Calculated properties

ScAlCO (space group R-3m) was studied in r2SCAN meta-GGA, where its formation energy from the elements equals -2.0 eV per atom.

Within r2SCAN meta-GGA, W3Ta4Mo5 (space group Imm2) is found to have a formation energy from the elements of -0.1 eV per atom.

Within SCAN, BiAlO3 (space group R-3) (remark: doubtful: it includes the strain energy of another functional's geometry) is found to have a formation energy from the elements of -2.3 eV per atom.

Li2SiSe2S (space group Cc) was studied in DFT (PBEsol), where its formation energy from the elements equals -0.9 eV per atom.

Zr6CdAg intermetallic (space group Pm-3) was studied in DFT-LDA, where its formation energy from the elements equals -0.1 eV per atom.

MgZn3STe3 (space group Pm) was studied in AM05 (remark: doubtful: it includes the strain energy of another functional's geometry), where its formation energy from the elements equals -0.5 eV per atom.

In5Al2As7 (space group R3m) was studied in r2SCAN meta-GGA, where its formation energy from the elements equals -0.4 eV per atom.

Within RPA@r2SCAN, Li2SnO3 (space group Cmmm) is found to have a formation energy from the elements of -2.1 eV per atom.

Within r2SCAN meta-GGA, the magnesium niobium sulfide Mg2Nb2S7 (space group C2/m) is found to have a formation energy from the elements of -1.1 eV per atom.

Within PET-OMat-S+D3(BJ) (machine-learned potential), Sr4Te2Br3Cl (space group Cm) is found to have a formation energy from the elements of -2.2 eV per atom.

Mo6B2Ge (space group P312) was studied in LAK (remark: doubtful: it includes the strain energy of another functional's geometry), where its formation energy from the elements equals 0.2 eV per atom.

Within DFT-LDA, the calcium copper germanide CaCuGe (space group P63/mmc) (remark: doubtful: it relaxed to a cell whose proportions differ from the given one's by over 8%) is found to have a formation energy from the elements of -0.4 eV per atom.